Relaxed structures from a DFT study of these cases:
- an O dangling bond (backed by one Hf) with Cl in place of the O near the interface of amorphous HfO2 on monolayer WS2
- an O dangling bond (backed by one Hf) near the interface of amorphous HfO2 on monolayer WS2

They can include metastable forms and reference structures, such as a clean host or a free molecule. Learned potentials proposed many of the starting structures, and made any amorphous part.

A periodic cell (ClH7Hf46O95S32W16), relaxed in r2SCAN+rVV10:
197
Lattice="12.6808 0 0 0 10.9819 0 0 0 19.6542" pbc="T T T"
S 7.756 6.99 1.433
S 10.963 6.977 1.423
S 9.375 9.774 1.436
S 12.562 9.753 1.436
S 1.444 1.51 1.49
S 4.585 1.516 1.496
S 7.753 1.509 1.456
S 10.961 1.515 1.479
S 6.169 4.245 1.476
S 9.37 4.222 1.464
S 12.548 4.237 1.478
S 3.015 4.253 1.52
S 1.45 6.993 1.474
S 4.578 7.017 1.51
S 3.031 9.76 1.483
S 6.169 9.766 1.486
W 6.182 0.601 3.049
W 9.352 0.602 3.012
W 12.535 0.58 3.035
W 7.769 3.339 3.022
W 10.952 3.339 3.047
W 6.186 6.085 3.03
W 9.362 6.079 2.984
W 12.537 6.079 3.024
W 1.442 8.826 3.027
W 7.775 8.833 2.989
W 10.966 8.82 2.974
W 3.013 0.596 3.066
W 1.432 3.331 3.072
W 4.604 3.338 3.067
W 3.017 6.085 3.07
W 4.605 8.839 3.06
S 7.801 7.016 4.536
S 10.928 6.999 4.543
S 9.375 9.719 4.522
S 1.407 1.489 4.615
S 4.604 1.507 4.633
S 7.775 1.516 4.595
S 10.921 1.49 4.599
S 3.024 4.254 4.643
S 6.202 4.262 4.603
S 9.353 4.27 4.585
S 12.523 4.268 4.615
S 1.424 7.003 4.611
S 4.619 7.002 4.618
S 3.011 9.738 4.62
S 6.216 9.741 4.606
S 12.529 9.715 4.566
H 8.984 10.1 6.697
H 11.219 7.4 7.007
O 2.446 1.978 7.248
H 8.974 3.412 7.204
Cl 6.74 6.249 7.273
O 11.841 10.623 7.296
O 12.029 2.558 7.36
O 12.094 7.475 7.407
O 9.097 10.782 7.369
Hf 10.689 1.182 7.569
O 1.556 4.726 7.638
O 3.592 6.596 7.628
O 5.214 3.731 7.812
O 4.27 9.735 7.855
O 8.91 2.801 7.958
O 1.865 9.725 7.99
Hf 3.059 0.469 8.345
O 5.122 1.037 8.301
Hf 3.569 4.7 8.277
Hf 1.019 2.815 8.368
O 10.968 4.95 8.398
Hf 12.613 9.252 8.437
O 7.529 8.973 8.527
Hf 0.068 5.778 8.601
Hf 6.531 2.578 8.689
Hf 3.218 8.167 8.671
Hf 5.932 10.187 8.883
O 1.261 7.465 9.1
O 7.457 0.655 9.289
O 0.991 1.07 9.327
Hf 7.218 7.097 9.442
Hf 9.062 10.046 9.424
O 10.426 0.704 9.465
O 9.079 6.385 9.486
O 10.652 8.812 9.454
O 2.931 3.165 9.599
O 7.42 4.371 9.623
O 5.268 8.023 9.622
Hf 9.561 4.351 9.659
O 0.561 4.223 9.944
O 3.67 5.524 10.166
O 3.123 0.135 10.352
O 0.404 9.659 10.391
O 12.146 6.513 10.483
O 5.897 2.502 10.566
O 11.083 3.152 10.624
O 3.023 8.242 10.814
O 5.751 10.527 10.82
O 8.358 8.468 10.867
Hf 10.195 7.312 10.991
O 8.522 2.61 11.054
Hf 1.126 0.484 11.222
O 6.481 6.213 11.194
Hf 0.851 7.894 11.216
O 8.841 10.871 11.343
Hf 10.274 1.527 11.362
O 10.222 5.3 11.431
Hf 4.567 6.905 11.357
Hf 7.062 1.034 11.456
Hf 2.883 3.962 11.452
Hf 6.796 4.123 11.602
Hf 12.161 4.638 11.675
Hf 3.994 10.139 11.89
O 1.482 5.418 11.991
O 1.748 2.269 12.118
O 12.004 0.718 12.243
O 11.605 8.234 12.175
O 4.827 4.262 12.295
O 5.207 8.562 12.518
O 2.031 10.202 12.526
Hf 8.218 9.261 12.798
O 9.247 7.361 13.016
O 4.5 0.582 13.089
O 6.809 2.41 13.076
O 8.164 4.644 13.069
O 1.472 7.852 13.079
O 3.719 6.532 13.205
O 7.108 10.85 13.219
O 9.768 1.655 13.34
O 12.271 3.544 13.404
O 9.912 9.793 13.564
O 2.746 3.993 13.705
O 12.158 6.117 13.681
Hf 1.755 6.04 14.03
Hf 11.024 7.907 14.108
Hf 11.143 0.325 14.187
Hf 1.297 2.562 14.175
O 5.987 5.928 14.237
Hf 8.502 2.985 14.319
Hf 8.023 6.251 14.421
Hf 5.008 7.735 14.374
O 7.165 8.29 14.427
Hf 1.577 9.418 14.423
Hf 5.862 0.86 14.485
Hf 4.601 4.443 14.478
O 12.216 9.55 14.605
O 1.681 0.512 14.704
O 3.532 9.075 14.876
O 4.753 2.477 15.163
Hf 11.532 4.75 15.203
O 9.962 6.141 15.164
O 12.409 1.731 15.386
O 0.907 4.532 15.358
O 1.355 7.501 15.423
O 10.153 3.241 15.497
O 7.78 4.498 15.543
O 3.392 5.771 15.524
O 7.49 1.761 15.575
O 5.687 10.263 15.702
O 10.146 0.51 15.858
O 9.875 8.688 15.92
O 2.235 2.568 16.144
O 11.953 6.544 16.42
O 5.221 7.768 16.4
O 7.821 6.897 16.503
O 5.258 4.469 16.638
Hf 7.066 8.863 16.628
O 1.615 9.644 16.686
Hf 1.252 0.694 16.754
Hf 3.873 9.481 16.888
Hf 11.189 2.067 17.078
Hf 4.205 2.438 17.131
Hf 10.134 7.085 17.139
O 11.793 4.073 17.196
O 8.047 10.502 17.215
O 3.316 0.505 17.334
Hf 1.195 3.961 17.328
Hf 0.797 7.706 17.284
O 12.039 0.098 17.45
Hf 7.169 5.043 17.359
Hf 10.223 10.157 17.409
Hf 7.717 1.533 17.545
Hf 3.773 5.958 17.485
O 3.042 7.884 17.841
O 1.589 5.9 17.89
O 5.772 1.548 17.953
O 0.512 2.192 18.047
O 11.565 8.436 17.972
O 3.217 3.971 18.09
O 9.717 1.254 18.238
O 7.805 3.416 18.179
O 5.63 9.393 18.18
O 9.14 5.634 18.255
O 8.901 8.471 18.285
O 5.646 6.076 18.539
H 5.829 10.254 18.578
H 9.517 4.844 18.661
H 5.802 6.898 19.021
H 8.748 8.252 19.211

A periodic cell (ClH7Hf46O95S32W16, charge +1, net moment 1 μB), relaxed in r2SCAN+rVV10:
197
Lattice="12.6808 0 0 0 10.9819 0 0 0 19.6542" pbc="T T T"
S 7.742 6.975 1.441
S 10.947 6.965 1.433
S 12.546 9.735 1.447
S 9.36 9.757 1.448
S 1.429 1.492 1.498
S 4.571 1.498 1.507
S 7.739 1.495 1.466
S 10.945 1.499 1.486
S 3.001 4.236 1.532
S 6.154 4.231 1.483
S 9.352 4.21 1.47
S 12.533 4.222 1.486
S 1.436 6.975 1.489
S 4.564 6.997 1.52
S 3.015 9.74 1.498
S 6.153 9.746 1.497
W 9.338 0.587 3.017
W 12.519 0.565 3.041
W 7.752 3.325 3.027
W 10.935 3.325 3.049
W 6.173 6.069 3.036
W 9.345 6.065 2.989
W 12.518 6.063 3.032
W 1.425 8.807 3.039
W 7.759 8.818 2.997
W 10.951 8.806 2.984
W 2.997 0.579 3.076
W 6.167 0.584 3.055
W 1.416 3.313 3.079
W 4.59 3.321 3.073
W 3.003 6.068 3.08
W 4.588 8.818 3.07
S 7.785 7 4.537
S 10.912 6.984 4.549
S 9.361 9.707 4.528
S 1.393 1.474 4.619
S 4.591 1.49 4.635
S 7.763 1.5 4.597
S 10.908 1.478 4.599
S 3.009 4.234 4.646
S 6.188 4.247 4.606
S 12.504 4.249 4.617
S 9.338 4.255 4.586
S 1.407 6.983 4.617
S 4.607 6.982 4.624
S 2.996 9.72 4.625
S 6.202 9.725 4.61
S 12.511 9.702 4.572
H 9.006 10.094 6.716
H 11.146 7.393 7.11
O 2.434 1.97 7.221
H 8.997 3.416 7.215
O 12.031 2.554 7.331
Cl 6.76 6.25 7.256
O 11.829 10.617 7.279
O 12.061 7.473 7.405
O 9.092 10.798 7.367
Hf 10.69 1.184 7.592
O 1.554 4.73 7.623
O 3.59 6.603 7.61
O 5.211 3.738 7.799
O 4.265 9.74 7.847
O 8.922 2.794 7.958
O 1.859 9.728 7.975
Hf 3.053 0.471 8.34
O 5.116 1.042 8.292
Hf 3.567 4.708 8.275
Hf 1.015 2.818 8.356
O 10.963 4.95 8.39
Hf 12.607 9.252 8.434
O 7.526 8.98 8.522
Hf 0.064 5.778 8.6
Hf 6.525 2.581 8.692
Hf 3.215 8.17 8.665
Hf 5.928 10.193 8.881
O 1.255 7.472 9.084
O 7.453 0.662 9.287
O 0.984 1.075 9.316
Hf 7.217 7.105 9.445
O 10.644 8.812 9.447
Hf 9.057 10.048 9.431
O 10.438 0.694 9.479
O 9.076 6.389 9.484
O 2.924 3.163 9.581
O 7.417 4.372 9.617
O 5.264 8.022 9.613
Hf 9.559 4.354 9.661
O 0.554 4.223 9.931
O 3.668 5.524 10.159
O 3.115 0.135 10.345
O 0.398 9.663 10.383
O 12.147 6.515 10.48
O 5.889 2.508 10.564
O 11.08 3.152 10.62
O 3.018 8.241 10.806
O 5.745 10.533 10.816
O 8.353 8.471 10.864
Hf 10.193 7.313 10.992
O 8.517 2.615 11.057
Hf 1.118 0.487 11.216
O 6.479 6.219 11.19
Hf 0.848 7.899 11.211
O 8.836 10.875 11.345
Hf 10.269 1.533 11.371
Hf 2.883 3.957 11.446
O 10.222 5.301 11.429
Hf 4.562 6.906 11.356
Hf 7.056 1.039 11.457
Hf 6.794 4.129 11.601
Hf 12.161 4.638 11.672
Hf 3.989 10.144 11.887
O 1.484 5.412 11.984
O 1.744 2.272 12.11
O 12.002 0.721 12.248
O 11.603 8.239 12.172
O 4.825 4.272 12.291
O 5.201 8.566 12.513
O 2.024 10.205 12.519
Hf 8.217 9.266 12.799
O 9.245 7.366 13.015
O 4.495 0.589 13.084
O 6.804 2.416 13.076
O 8.159 4.649 13.071
O 1.468 7.853 13.074
O 3.718 6.536 13.208
O 7.102 10.853 13.218
O 9.765 1.658 13.347
O 12.267 3.543 13.402
O 9.91 9.797 13.569
O 2.747 3.991 13.7
O 12.156 6.116 13.671
Hf 1.755 6.04 14.024
Hf 11.026 7.909 14.105
Hf 11.142 0.327 14.191
Hf 1.296 2.563 14.172
O 5.984 5.932 14.244
Hf 8.499 2.991 14.32
Hf 8.02 6.256 14.422
Hf 5.008 7.742 14.371
O 7.164 8.296 14.427
Hf 1.576 9.421 14.418
Hf 5.856 0.866 14.481
Hf 4.599 4.445 14.476
O 12.216 9.551 14.61
O 1.681 0.515 14.704
O 3.533 9.084 14.873
O 4.754 2.484 15.169
Hf 11.53 4.752 15.196
O 9.958 6.144 15.163
O 12.409 1.734 15.392
O 0.904 4.532 15.353
O 1.366 7.503 15.418
O 10.15 3.245 15.501
O 3.386 5.761 15.527
O 7.487 1.765 15.574
O 7.78 4.503 15.55
O 5.689 10.273 15.707
O 10.145 0.516 15.867
O 9.87 8.696 15.928
O 2.237 2.571 16.146
O 11.952 6.559 16.401
O 5.22 7.775 16.401
O 7.818 6.906 16.509
Hf 7.066 8.875 16.621
O 5.257 4.473 16.653
O 1.616 9.647 16.685
Hf 1.252 0.698 16.754
Hf 3.87 9.485 16.885
Hf 11.189 2.075 17.079
Hf 4.204 2.441 17.135
Hf 10.133 7.087 17.134
O 11.792 4.083 17.196
O 8.046 10.508 17.236
O 3.315 0.509 17.342
Hf 1.195 3.966 17.323
Hf 0.797 7.709 17.275
Hf 7.162 5.052 17.36
Hf 10.225 10.159 17.411
O 12.038 0.104 17.462
Hf 7.717 1.544 17.54
Hf 3.771 5.96 17.483
O 1.585 5.904 17.895
O 3.044 7.889 17.85
O 5.773 1.551 17.967
O 11.568 8.433 17.981
O 0.513 2.201 18.054
O 3.215 3.974 18.103
O 9.716 1.27 18.25
O 7.793 3.426 18.197
O 5.63 9.406 18.185
O 9.144 5.64 18.267
O 8.91 8.472 18.297
H 5.828 10.286 18.543
H 9.525 4.824 18.612
O 5.643 6.105 18.553
H 5.798 6.982 18.927
H 8.758 8.225 19.214

A periodic cell (ClH7Hf46O95S32W16, charge +2), relaxed in r2SCAN+rVV10:
197
Lattice="12.6808 0 0 0 10.9819 0 0 0 19.6542" pbc="T T T"
S 7.711 6.97 1.45
S 1.394 1.488 1.509
S 4.537 1.492 1.516
S 7.708 1.492 1.479
S 10.911 1.495 1.5
S 2.966 4.229 1.542
S 6.121 4.226 1.491
S 9.315 4.208 1.485
S 12.499 4.218 1.501
S 1.401 6.969 1.504
S 4.532 6.988 1.527
S 10.913 6.962 1.45
S 2.979 9.733 1.51
S 6.118 9.738 1.507
S 12.512 9.73 1.461
S 9.326 9.751 1.461
W 9.305 0.582 3.027
W 7.715 3.321 3.038
W 6.139 6.064 3.043
W 9.309 6.061 3.003
W 12.482 6.059 3.044
W 7.723 8.813 3.006
W 10.918 8.803 2.997
W 2.961 0.575 3.085
W 6.133 0.577 3.061
W 12.485 0.56 3.053
W 1.383 3.307 3.091
W 4.556 3.315 3.08
W 10.899 3.321 3.059
W 2.971 6.061 3.09
W 1.389 8.801 3.052
W 4.553 8.81 3.078
S 7.745 6.996 4.54
S 9.326 9.705 4.535
S 1.364 1.47 4.628
S 4.558 1.484 4.639
S 7.729 1.493 4.604
S 10.876 1.474 4.606
S 6.152 4.241 4.612
S 9.303 4.25 4.595
S 12.47 4.243 4.625
S 1.375 6.976 4.624
S 4.576 6.975 4.63
S 10.88 6.981 4.56
S 2.964 9.714 4.631
S 6.166 9.719 4.614
S 12.477 9.7 4.581
S 2.977 4.227 4.651
H 9.041 10.089 6.731
O 2.445 1.969 7.194
H 9.028 3.422 7.223
Cl 6.812 6.228 7.238
H 11.118 7.392 7.175
O 12.05 2.549 7.299
O 11.836 10.614 7.261
O 12.054 7.475 7.396
O 9.105 10.81 7.365
Hf 10.706 1.186 7.606
O 1.568 4.736 7.608
O 3.61 6.608 7.595
O 5.229 3.746 7.788
O 4.28 9.747 7.836
O 8.947 2.789 7.957
O 1.872 9.734 7.958
Hf 3.066 0.474 8.332
O 5.132 1.048 8.278
Hf 1.025 2.823 8.342
Hf 3.582 4.714 8.271
O 10.977 4.949 8.379
Hf 12.62 9.254 8.427
O 7.543 8.983 8.514
Hf 0.076 5.782 8.594
Hf 6.542 2.582 8.692
Hf 3.229 8.175 8.653
Hf 5.944 10.197 8.873
O 1.266 7.48 9.066
O 7.469 0.667 9.282
O 0.998 1.08 9.301
O 10.658 8.811 9.438
Hf 9.073 10.049 9.433
O 10.465 0.686 9.487
O 9.095 6.39 9.482
Hf 7.239 7.113 9.452
O 2.933 3.162 9.561
O 7.433 4.376 9.611
O 5.282 8.02 9.597
Hf 9.577 4.356 9.661
O 0.564 4.221 9.913
O 3.689 5.519 10.152
O 3.129 0.137 10.333
O 0.412 9.668 10.371
O 12.168 6.517 10.476
O 5.903 2.511 10.561
O 11.099 3.15 10.614
O 3.034 8.241 10.791
O 5.76 10.535 10.807
O 8.367 8.471 10.858
Hf 10.214 7.313 10.992
O 8.532 2.618 11.052
Hf 1.131 0.491 11.207
O 6.496 6.224 11.188
Hf 0.865 7.907 11.203
Hf 4.576 6.911 11.35
O 8.851 10.877 11.343
Hf 10.286 1.535 11.375
Hf 2.908 3.95 11.445
O 10.243 5.301 11.425
Hf 7.069 1.04 11.457
Hf 6.813 4.133 11.6
Hf 12.183 4.636 11.669
Hf 4.005 10.152 11.882
O 1.509 5.401 11.975
O 1.762 2.274 12.1
O 12.02 0.723 12.249
O 11.622 8.244 12.168
O 4.846 4.273 12.289
O 5.212 8.569 12.505
O 2.038 10.209 12.509
Hf 8.237 9.269 12.798
O 9.265 7.369 13.011
O 4.516 0.6 13.073
O 6.823 2.419 13.074
O 8.177 4.652 13.071
O 1.488 7.853 13.064
O 3.739 6.536 13.204
O 7.117 10.853 13.215
O 9.781 1.66 13.348
O 12.286 3.54 13.397
O 9.93 9.799 13.573
O 2.769 3.988 13.694
O 12.176 6.114 13.659
Hf 1.776 6.04 14.016
Hf 11.049 7.91 14.103
Hf 11.161 0.329 14.193
Hf 1.317 2.563 14.168
O 6.003 5.935 14.246
Hf 8.518 2.995 14.32
Hf 8.039 6.259 14.421
Hf 5.027 7.746 14.365
O 7.182 8.301 14.424
Hf 1.597 9.423 14.41
Hf 5.874 0.872 14.477
Hf 4.62 4.446 14.474
O 12.236 9.552 14.61
O 1.702 0.518 14.701
O 3.556 9.092 14.867
O 4.776 2.488 15.173
Hf 11.55 4.755 15.188
O 9.977 6.147 15.16
O 0.924 4.534 15.346
O 12.431 1.735 15.395
O 1.395 7.504 15.409
O 10.171 3.248 15.501
O 3.404 5.757 15.526
O 7.504 1.769 15.573
O 7.801 4.507 15.555
O 5.711 10.282 15.71
O 10.163 0.522 15.872
O 9.888 8.702 15.933
O 2.259 2.574 16.146
O 11.972 6.573 16.383
O 5.24 7.782 16.398
O 7.838 6.913 16.511
Hf 7.087 8.884 16.615
O 5.277 4.478 16.661
O 1.638 9.649 16.68
Hf 1.272 0.7 16.752
Hf 3.889 9.488 16.88
Hf 11.211 2.082 17.077
Hf 4.223 2.443 17.138
Hf 10.152 7.087 17.13
O 11.812 4.092 17.193
O 8.068 10.513 17.248
O 3.335 0.512 17.346
Hf 1.215 3.971 17.317
Hf 0.819 7.713 17.265
Hf 7.178 5.06 17.36
Hf 10.246 10.161 17.411
O 12.058 0.107 17.468
Hf 7.736 1.551 17.537
Hf 3.79 5.962 17.48
O 1.603 5.909 17.894
O 3.066 7.893 17.853
O 5.794 1.552 17.978
O 11.593 8.428 17.987
O 0.532 2.208 18.056
O 3.234 3.976 18.111
O 7.804 3.434 18.208
O 5.652 9.414 18.188
O 9.735 1.281 18.259
O 9.164 5.648 18.282
O 8.937 8.473 18.305
H 5.85 10.304 18.521
H 9.544 4.818 18.592
O 5.659 6.127 18.564
H 5.808 7.031 18.871
H 8.784 8.2 19.214

A periodic cell (ClH7Hf46O95S32W16), relaxed in HSE06+D3(BJ):
197
Lattice="12.6808 0 0 0 10.9819 0 0 0 19.6542" pbc="T T T"
S 7.729 6.998 1.449
S 10.93 6.985 1.442
S 12.526 9.76 1.449
S 1.411 1.514 1.495
S 4.557 1.522 1.501
S 7.726 1.516 1.473
S 10.927 1.521 1.493
S 9.34 4.231 1.479
S 12.513 4.244 1.487
S 2.985 4.257 1.521
S 6.143 4.251 1.487
S 1.416 6.999 1.481
S 4.551 7.022 1.514
S 2.999 9.765 1.487
S 6.14 9.771 1.493
S 9.341 9.778 1.457
W 6.151 0.606 3.043
W 9.322 0.607 3.016
W 12.505 0.587 3.033
W 7.739 3.345 3.023
W 10.921 3.346 3.046
W 6.157 6.091 3.027
W 9.33 6.086 2.988
W 12.507 6.085 3.021
W 1.41 8.832 3.02
W 7.742 8.839 2.991
W 10.934 8.828 2.98
W 2.983 0.602 3.056
W 1.402 3.337 3.061
W 4.573 3.344 3.057
W 2.986 6.091 3.057
W 4.573 8.845 3.05
S 7.766 7.022 4.526
S 10.9 7.005 4.533
S 9.341 9.725 4.514
S 1.383 1.498 4.595
S 4.572 1.514 4.609
S 7.742 1.521 4.58
S 10.896 1.497 4.583
S 2.992 4.26 4.615
S 6.167 4.268 4.586
S 9.322 4.275 4.572
S 12.497 4.273 4.595
S 1.397 7.01 4.588
S 4.585 7.008 4.596
S 2.979 9.745 4.596
S 6.179 9.747 4.587
S 12.502 9.723 4.551
H 9.011 10.109 6.688
H 11.248 7.405 6.952
H 8.98 3.411 7.193
O 2.437 1.982 7.253
Cl 6.77 6.251 7.27
O 11.825 10.623 7.289
O 12.019 2.555 7.365
O 12.101 7.484 7.386
O 9.092 10.781 7.367
Hf 10.682 1.185 7.57
O 1.553 4.733 7.649
O 3.583 6.594 7.663
O 5.204 3.743 7.844
O 8.92 2.803 7.943
O 4.257 9.748 7.861
O 1.853 9.735 7.98
Hf 3.044 0.477 8.346
O 5.114 1.042 8.303
Hf 3.56 4.702 8.312
Hf 1.01 2.825 8.367
O 10.95 4.98 8.385
Hf 12.602 9.258 8.427
O 7.518 8.984 8.537
Hf 0.055 5.787 8.599
Hf 6.521 2.581 8.7
Hf 3.199 8.185 8.662
Hf 5.922 10.2 8.882
O 1.24 7.485 9.097
O 7.447 0.654 9.292
O 1 1.082 9.331
Hf 7.213 7.113 9.442
O 10.645 8.807 9.448
Hf 9.06 10.046 9.422
O 10.416 0.702 9.464
O 9.06 6.382 9.502
O 2.899 3.181 9.62
O 7.435 4.337 9.631
O 5.264 8.029 9.616
Hf 9.567 4.357 9.652
O 0.502 4.225 9.914
O 3.688 5.496 10.208
O 3.118 0.134 10.355
O 0.393 9.674 10.381
O 12.159 6.516 10.491
O 5.9 2.497 10.577
O 11.058 3.152 10.633
O 3.017 8.242 10.789
O 5.744 10.523 10.818
O 8.364 8.465 10.87
Hf 10.198 7.308 10.985
O 8.512 2.591 11.08
Hf 1.13 0.488 11.221
O 6.462 6.198 11.172
Hf 0.843 7.92 11.21
Hf 4.565 6.928 11.34
O 8.838 10.863 11.342
Hf 10.265 1.522 11.366
O 10.232 5.305 11.421
Hf 7.06 1.025 11.461
Hf 2.925 3.94 11.494
Hf 6.808 4.109 11.611
Hf 12.165 4.632 11.67
Hf 3.996 10.154 11.896
O 1.488 5.357 12.001
O 1.765 2.255 12.135
O 12.005 0.723 12.237
O 11.606 8.231 12.168
O 4.856 4.207 12.337
O 5.177 8.561 12.525
O 2.028 10.188 12.516
Hf 8.23 9.257 12.801
O 9.252 7.362 13.018
O 4.515 0.59 13.085
O 6.827 2.391 13.088
O 8.167 4.637 13.08
O 1.489 7.832 13.064
O 3.734 6.5 13.185
O 7.105 10.832 13.214
O 9.778 1.649 13.343
O 12.282 3.543 13.404
O 9.92 9.788 13.565
O 2.761 3.979 13.725
O 12.167 6.114 13.688
Hf 1.762 6.026 14.021
Hf 11.028 7.908 14.098
Hf 11.154 0.32 14.179
Hf 1.3 2.556 14.178
O 5.998 5.921 14.244
Hf 8.515 2.98 14.325
Hf 8.033 6.248 14.433
Hf 5.002 7.711 14.369
O 7.163 8.279 14.42
Hf 1.582 9.402 14.416
Hf 5.877 0.861 14.483
Hf 4.615 4.435 14.489
O 12.227 9.546 14.578
O 1.678 0.495 14.703
O 3.536 9.061 14.874
O 4.767 2.467 15.178
Hf 11.545 4.747 15.206
O 9.978 6.149 15.166
O 12.417 1.72 15.382
O 0.918 4.517 15.357
O 1.337 7.492 15.408
O 10.167 3.241 15.489
O 3.409 5.785 15.513
O 7.502 1.756 15.579
O 7.795 4.5 15.55
O 5.69 10.266 15.704
O 10.164 0.5 15.853
O 9.922 8.676 15.92
O 2.238 2.547 16.144
O 5.22 7.774 16.393
O 11.965 6.498 16.459
O 7.824 6.905 16.509
O 5.263 4.471 16.637
Hf 7.048 8.867 16.622
Hf 1.261 0.679 16.749
O 1.626 9.628 16.677
Hf 3.872 9.465 16.883
Hf 11.203 2.05 17.071
Hf 4.21 2.414 17.137
Hf 10.157 7.081 17.146
O 11.808 4.042 17.19
O 8.056 10.486 17.21
O 3.318 0.491 17.336
Hf 1.202 3.941 17.326
Hf 0.81 7.683 17.279
O 12.048 0.09 17.449
Hf 7.178 5.04 17.363
Hf 10.238 10.148 17.399
Hf 7.724 1.522 17.548
Hf 3.776 5.94 17.482
O 3.041 7.868 17.834
O 1.61 5.878 17.887
O 5.78 1.539 17.958
O 0.525 2.173 18.042
O 11.597 8.421 17.968
O 3.223 3.952 18.079
O 9.723 1.241 18.227
O 7.804 3.406 18.172
O 5.627 9.396 18.177
O 9.144 5.629 18.255
O 8.955 8.475 18.298
O 5.642 6.055 18.544
H 5.816 10.257 18.565
H 9.513 4.845 18.667
H 5.795 6.845 19.068
H 8.816 8.291 19.227
